{"formula": "low-density a-InGaZnO₄ (ρ = 4.75 g/cm³)", "case": "O atom (bonded to 1 In, 1 Ga and 1 Zn; 2.69 Å from the defect) at interstitial H (charge +1; as a hydroxyl; nearest metals In at 2.5 Å, In at 2.6 Å, In at 2.7 Å, Zn at 2.9 Å and Ga at 3.2 Å)", "xc": "r2SCAN", "remark": "not checked against measurements; a learned potential made the glass; without the cell's charged background, about 0.2 eV higher per unit of positive charge; with the core hole its sign may differ", "O 1s XPS binding energy shift (initial-state approximation) referenced to the mean of all O sites in the defect-free film [eV]": 0.77, "defect-induced initial-state shift in the O 1s binding energy of the same atom [eV]": 0.26}